Computed values

Q: What does HSE give for a Cl substitutional on Br (Cl_Br) (next to 5 Cs and 1 Rb) in ordered Cs0.75Rb0.25Br (Cmmm) (1 in every 16 substituted)?
A: The calculated largest eigenvalue gap in the neighborhood of the Fermi level is 5.398 eV and the calculated energy of the lowest unoccupied state relative to the highest occupied state is 5.398 eV.

Task: estimate the r²SCAN+rVV10 result for ordered WSe0.5Te1.5 (Pmc21) (remark: doubtful).
Answer: hole effective mass mh* harmonically averaged over directions 1.174 m_0

Q: What does GGA-PBEsol give for the (110) facet of Co3CuAl4 (P4/mmm) (film 6.0 angstroms in thickness)?
A: The calculated band gap is 0.00 eV.

Task: estimate the GGA-PBEsol result for a neutral vacancy on the C sublattice (V_C) (site 5 of 5) in Ti2Zr2MoC5 (R3m) (40-atom host supercell) (remark: doubtful: the average over energy may be far from the value at the Fermi level itself, and can even change the other way).
Answer: density of states within about 0.4 eV of the Fermi energy 0.255 states/eV per atom

Q: What does r²SCAN give for the (10-11) surface of Zr6Fe7 (R-3m) (12.7 Å film)?
A: The calculated band gap is 0.00 eV.

Q: What does GGA-PBEsol give for the (100) surface of Sr2CdPAs (Cmc21) (8.7 Å film)?
A: The EA is 3.20 eV.

Task: estimate the DD-r²SCANH result for a Ge substitutional on P (Ge_P) in SnP2O6F2 (P-3) (1 in every 6 substituted).
Answer: calculated largest eigenvalue gap in the neighborhood of the Fermi level 5.722 eV, calculated energy of the lowest unoccupied state relative to the highest occupied state 2.200 eV, total spin magnetic moment of the cell 1 Bohr magnetons and maximum local spin moment 0.305 Bohr magnetons

Task: estimate the r²SCAN result for a neutral vacancy on the O sublattice (V_O) in uranium oxytelluride (UOTe) (P4/nmm) (24-atom host supercell, chemical potentials taken from the elemental phases) (remark: doubtful: it includes the strain energy of another functional's geometry).
Answer: defect formation energy 5.27 eV

Q: What does r²SCAN give for Ti17PbO18 (R3m)?
A: The lattice parameter along the a axis is 8.768 angstrom and the unit-cell parameter c is 17.08 angstrom.

Q: What does GGA-PBEsol give for a Ti substitutional on Mg (Ti_Mg) in Mg2VO4 (Fd-3m) (1 in every 8 substituted)?
A: The lattice parameter along the a axis is 8.348 angstrom, the average nearest-neighbor distance at the 6-coordinate dopant site is 2.000 angstrom and the atomic volume change ΔΩ/Ω0 is 0.726 %.

Task: estimate the rev-vdW-DF2 result for the (100) surface of MgAuZn2 (I-4m2) (8.1 Å film) (remark: doubtful).
Answer: density of states within about 0.2 eV of the Fermi energy 0.320 states/eV per atom

Task: estimate the SevenNet-0 (machine-learned potential) result for a neutral vacancy on the Na sublattice (V_Na) (site 2 of 4) in sodium orthotitanate (Na4TiO4) (P-1) (36-atom host supercell, chemical potentials taken from the elemental phases).
Answer: defect formation energy 3.08 eV

Q: What does r²SCAN give for Ga2AlP2Sb (Fmmm)?
A: The density of states within about 0.4 eV of the Fermi energy is 0.446 states/eV per atom.

Task: estimate the PET-OMat-S (machine-learned potential) result for a neutral Fe-on-Pt antisite (site 1 of 4) in Zr2FePt9 (P4/mmm) (24-atom cell, from the pure elements) (remark: not the ground state).
Answer: defect formation energy 0.16 eV

Task: estimate the r²SCAN result for the (100) surface of Np2Ni2In (P4/mbm) (7.0 Å film) (remark: not the ground state).
Answer: work function Φ 3.08 eV

Task: estimate the DFT-LDA result for the (100) facet of Sc2ZrIn (I4/mmm) (film 10.9 angstroms in thickness) (remark: doubtful: it includes the strain energy of another functional's geometry).
Answer: surface energy per unit area 1.59 J/m^2

Task: estimate the rMS-RPBEl result for a (0001) film of CoPd (approximately 8 Å thick, {111} in cubic notation, with ruthenium replacing the outermost palladium).
Answer: work function Φ 5.19 eV

Task: estimate the DD-RSH-CAM result for P substituting for S in CdHgC4N4S4 (I-4) (8.33% P).
Answer: calculated energy of the lowest unoccupied state relative to the highest occupied state 3.263 eV, total spin magnetic moment of the cell 1 Bohr magnetons and maximum local spin moment 0.376 Bohr magnetons

Q: What does DFT-LDA give for La4AlSn3 (Pmm2)?
A: The density of states within about 0.4 eV of the Fermi energy is 0.843 states/eV per atom.

Task: estimate the GGA-PBEsol result for a neutral vacancy on the Se sublattice (V_Se) (site 1 of 3) in ordered PbS0.2Se0.6Te0.2 (Cm) (30-atom host supercell, chemical potentials taken from the elemental phases).
Answer: defect formation energy 2.16 eV

Q: What does BEEF-vdW give for a (110) film of YScIrZn (thickness ≈ 10 Å, Lu substituted for the outermost Sc)?
A: The density of states within about 0.2 eV of the Fermi energy is 0.772 states/eV per atom.

Task: estimate the AM05 result for a neutral W-on-Mn antisite (8-fold site) in Ti2WMn3 (P4/mmm) (24-atom cell).
Answer: density of states within about 0.4 eV of the Fermi energy 0.714 states/eV per atom, near-EF spin polarization -12.41 %, total spin magnetic moment of the cell 2.184 Bohr magnetons and maximum local spin moment 0.736 Bohr magnetons

Q: What does optPBE-vdW give for a Ta substitutional on Zr (Ta_Zr) in Hf3Zr2CN4 (I4/mmm) (1 in every 10 substituted) (remark: doubtful)?
A: The density of states within about 0.4 eV of the Fermi energy is 0.277 states/eV per atom.

Task: estimate the SCAN+rVV10 result for a Cl substitutional on Br (Cl_Br) in Fr2LuAgBr6 (I4/mmm) (1 in every 18 substituted).
Answer: calculated largest eigenvalue gap in the neighborhood of the Fermi level 3.365 eV and calculated energy of the lowest unoccupied state relative to the highest occupied state 3.365 eV

Task: estimate the GGA-PBEsol result for a Se substitutional on F (Se_F) (3-fold site) in KH4F5 (I41/a) (1 in every 20 substituted).
Answer: ΔE_sub 5.36 eV

Q: What does GGA-PBEsol give for a Cr substitutional on Al (Cr_Al) in wurtzite aluminum nitride (P63mc) (1 in every 36 substituted)?
A: The total spin magnetic moment of the cell is 3 Bohr magnetons and the maximum local spin moment is 2.310 Bohr magnetons.

Task: estimate the vdW-DF2 result for the (010) facet of Ta3WMo (C2/m) (film 9.1 angstroms in thickness).
Answer: density of states within about 0.2 eV of the Fermi energy 0.846 states/eV per atom

Task: estimate the optB88-vdW result for the (110) facet of Ni4CuAl5 (P4/mmm) (film 8.2 angstroms in thickness) (remark: doubtful).
Answer: density of states within about 0.2 eV of the Fermi energy 0.438 states/eV per atom

Task: estimate the v2-sregTM result for a (100) film of Sc2Se (thickness ≈ 7 Å, Lu substituted for the outermost Sc).
Answer: density of states within about 0.2 eV of the Fermi energy 0.968 states/eV per atom

Task: estimate the rev-vdW-DF2 result for the (101) facet of Sr2Cu (I4/mcm) (film 7.7 angstroms in thickness) (remark: doubtful: it includes the strain energy of another functional's geometry).
Answer: surface energy per unit area 0.50 J/m^2

Task: estimate the GGA-PBEsol result for a Cd substitutional on Al (Cd_Al) in In2Al (C2/c) (1 in every 8 substituted).
Answer: ΔE_sub -0.03 eV

Task: estimate the GGA-PBEsol result for Co3NiSi8 (C2/m).
Answer: lattice parameter along the a axis 6.513 angstrom, length of lattice vector b 3.760 angstrom and unit-cell parameter c 12.51 angstrom